1. MgZn₈ (space group I4/mmm): PET-OMat-S (machine-learned potential) B0 65 GPa
2. Ag3AuSe2 (space group R32): PET-MAD-S 1.6 (machine-learned potential) B0 50 GPa
3. BaAg₂HfS₄ (space group I222): PET-OMat-S+D3(BJ) (machine-learned potential) B0 41 GPa
4. LiTiPdAl (space group F4̄3m): PBEsol B0 126 GPa
5. Ti₂InB₆ (space group R3̄m): HSE06 B0 228 GPa
6. K₂ThSnS₄ (space group P2/m): PET-MAD-S 1.6 (machine-learned potential) B0 38 GPa
7. Mg5TeSe4 (space group Immm): PBEsol B0 61 GPa
8. Mg₃Hg₂ZnTe₆ (space group P3m1): PET-MAD-S 1.6 (machine-learned potential) B0 38 GPa
9. ordered In₀.₇₅Ga₀.₂₅Sb (space group P4̄m2): PET-OMAD-S (machine-learned potential) B0 42 GPa
10. In3BAsSb3 (space group R3m): PBEsol B0 52 GPa
11. MoNb (space group Fd3̄m): r2SCAN B0 227 GPa
12. Ti₂PtPdCu₂Al₂ (space group P4̄m2): PBEsol B0 170 GPa